Simulation summary

| crystal | space group | case | functional | remark | result |
|---|---|---|---|---|---|
| monoclinic Ga₂O₃ | - | vanadium substitutional on Ga, Ga_oct site, q = +2, 1×10²⁰ defects cm⁻³, without phonon-electron scattering, cell with b < c < a | HSE06 (partly with r2SCAN force constants) + T-matrix and Boltzmann transport | the same calculation in r2SCAN missed its lab check on dopants that give free carriers; the defect's scattering is probably a little low; the change in the bonds probably reaches beyond the atoms calculated | lattice thermal conductivity at 300 K (along a) 10.0 W/(m K); lattice thermal conductivity at 300 K (along b) 15.3 W/(m K); lattice thermal conductivity at 300 K (perpendicular to a and b) 13.3 W/(m K) |
| GaInO₄Zn | R3m | W substitutional on In, ordered cell, defect charge +2, 1 unpaired e⁻, free-carrier scattering omitted, nd = 1e20 cm⁻³, isotropic average | r2SCAN + T-matrix and Boltzmann transport | this method missed its lab check on dopants that give free carriers; the defect's scattering is probably a little low; leaves out scattering by the defect's spin or reorientation; the change in the bonds probably reaches beyond the atoms calculated; the real, disordered material conducts heat much less well | lattice thermal conductivity at 300 K (free paths limited by boundaries to 20 nm) 4.76 W/(m K); lattice thermal conductivity at 300 K (free paths limited by boundaries to 100 nm) 7.68 W/(m K); lattice thermal conductivity at 300 K (free paths limited by boundaries to 1000 nm) 12.2 W/(m K) |
| 3C-CSi | - | In substitutional on C, charge state +1, 2 unpaired electrons, free-carrier scattering neglected | HSE06 (partly with r2SCAN force constants) + T-matrix and Boltzmann transport | the same calculation in r2SCAN missed its lab check on dopants that give free carriers; the defect's scattering is probably a little low; leaves out scattering by the defect's spin or reorientation; may not be converged in the phonon mesh; rough, as its electronic state depends on the k-points | lattice thermal conductivity at 300 K (1e17 defects/cm³) 535 W/(m K); lattice thermal conductivity at 300 K (1e18 defects/cm³) 496 W/(m K); lattice thermal conductivity at 300 K (1e19 defects/cm³) 346 W/(m K); lattice thermal conductivity at 300 K (1e20 defects/cm³) 140 W/(m K) |